Simulation summary

HfO2:Ce in the polar orthorhombic phase at 12.5% cation substitution, the dopants filling adjacent (010) cation planes in turn, stress-free, Hf28Ce4O64 cell; r2SCAN (remark: not checked against measurements); Hill-averaged bulk modulus 212 GPa; modulus of rigidity (Hill average) 105 GPa
a free-standing (011) film of 8 cation layers cut from polar orthorhombic (Pca21) HfO2, polar axis c, with 1 × (O replaced by NH) on each face per 37 Å² cell; LDA on r2SCAN+rVV10 geometries (remark: not checked against measurements; includes the effect of the field from its faces' net charge; it may have no barrier to the lower form; rough, as the bare film leaves this phase; only metastable); energy of reaction of the bare film with NH3 to release H2O, per O replaced by NH (exothermic if negative) 1.761 eV
an isolated pair of neutral F and Br atoms, lowest electronic state found, head-on collision, by centre-of-mass energy; scalar-relativistic LDA (remark: not checked against measurements); closest-approach distance at 1 eV 1.346 Å; closest-approach distance at 3 eV 1.298 Å; closest-approach distance at 10 eV 1.190 Å; closest-approach distance at 30 eV 1.040 Å; closest-approach distance at 100 eV 0.841 Å; closest-approach distance at 300 eV 0.641 Å
La4RuCd (F-43m), r2SCAN structure; LAK + Boltzmann transport with a constant relaxation time (remark: the same calculation in r2SCAN missed its lab check on Hall coefficients for a constant mean free path); weak-field ordinary Hall coefficient at 295 K -10.3 ×10⁻¹⁰ m³/C
α-quartz SiO2(0001) surface with 9.7 geminal OH groups per nm², etch step (*O)Si(OH)3 + H2O(g) + H2O(g) → *OH + H2O(g) + Si(OH)4(g) (H2O breaking the last Si-O back bond, with a second H2O as the proton's relay; once the site has reacted with 1 H2O), 1.44 nm² cell; transition-state theory on r2SCAN+rVV10 (remark: this method missed its lab check on barriers; a higher saddle may lie on the way; the products lie above the transition state); decadic logarithm of the barrier-crossing rate constant in s⁻¹ from the adsorbed state at 25 °C -23.1; decadic logarithm of the barrier-crossing rate constant in s⁻¹ from the adsorbed state at 250 °C -8.4; decadic logarithm of the barrier-crossing rate constant in s⁻¹ from the adsorbed state at 600 °C -0.6
amorphous phase of In-Ga-Zn-O with 5:1:3 cation stoichiometry, metal with a share of the trapped electrons at interstitial H (charge -1; with two electrons trapped on metals); HSE06 ΔSCF on r2SCAN geometries (remark: not checked against measurements; a learned potential made the glass; without the cell's charged background, about 0.2 eV higher per unit of positive charge; most sites may ionize in a larger cell; some sites aren't minima in HSE06; most sites include a lasting rearrangement of the glass; most sites are probably less stable than at charge +1); ΔEB(In 3d) relative to the In average in the defect-free film (mean of 21 sites where the atom is In) -0.44 eV; ΔEB(In 3d) relative to the In average in the defect-free film (minimum of 21 In sites) -0.95 eV; Eb(In 3d, highest of 21 In sites) − Eb(In 3d, defect-free film mean) 0.03 eV; average In 3d chemical shift for indium bonded to 3 O (4 sites, relative to the mean indium binding energy in the defect-free film) -0.41 eV; average In 3d chemical shift for indium bonded to 4 O (12 sites, relative to the mean indium binding energy in the defect-free film) -0.46 eV; average In 3d chemical shift for indium bonded to 5 O (5 sites, relative to the mean indium binding energy in the defect-free film) -0.40 eV
Nb(N(CH3)2)4 adsorbed on NbSi2(10-12) terminated by a plane of Si atoms; r2SCAN+rVV10//rev-vdW-DF2 (remark: the same calculation in rev-vdW-DF2 missed its lab check); E_f (vs. Nb(s), CH4(g), NH3(g), H2(g)) 5.67 eV
tetragonal (P42/nmc) phase of HfO2 doped with Y on 6.25% of cation sites, with 1.56% of the O sites vacant for charge compensation, clamped to the polar phase's (111) plane at 0% biaxial strain, in its own lowest orientation, one quasi-random Hf30Y2O63 cell; r2SCAN (remark: not checked against measurements; the tetragonal cell is distorted, and is tetragonal only on average); direction-averaged optical permittivity 4.64
CuAu-I ordered InGaAs2, Y incorporated on the Ga sublattice, In and Ga in alternate (001) planes (the real alloy is mostly random), charge 0, atom: As with 1 Ga at 2.44 Å, 2 In at 2.61 Å and 1 Y at 2.75 Å, 2.7 Å from the defect; r2SCAN ΔSCF (remark: such values missed their lab check; one k-point can split like atoms by about 0.3 eV); As 3d core-level binding energy shift from the defect-free crystal -0.35 eV; initial-state component of the arsenic 3d XPS chemical shift, referenced to the defect-free host -0.46 eV; core-hole screening component of the arsenic 3d XPS chemical shift vs. the defect-free crystal 0.11 eV
anatase TiO2 with 1 Ca for Ti and 2 Ta for Ti in 8 formula units, lowest arrangement found, stress-free, space group P1, the ideal anatase cell's axes a ≤ b; r2SCAN+rVV10 (remark: not checked against measurements; includes local shifts around the defects); mean polar displacement Δ_Ti along a 0.010 Å; average polar displacement of Ti along b 0.029 Å; mean Ti polar displacement ⟨uc⟩ 0.079 Å
clean Ru(0001) surface, reaction [CH3O3S]* + Hf(NMe2)4 → NMe2* + [CH3O3S]Hf(NMe2)3* (Hf(NMe2)4 = tetrakis(dimethylamido)hafnium) at a full inhibitor layer of methanesulfonic acid (bound by MeSO3H → CH3SO3* + ½ H2; 5.7 per nm²), less one molecule per cell,, 1.57 nm² cell; optB88-vdW//r2SCAN+rVV10 (remark: not checked against measurements; a chelated product may be lower); final-state energy with products adsorbed, relative to reactants at infinite separation -1.59 eV
Mo/Si-terminated tetragonal MoSi2(110) with one Mo atom at 4.6 Å depth replaced by I; RPBE on rescaled rev-vdW-DF2 geometries (remark: the same calculation in rev-vdW-DF2 missed its lab check on pure metals); formation energy of substitutional I on the Mo site relative to HI(g) − 1/2 H2(g) and Mo(s) 8.43 eV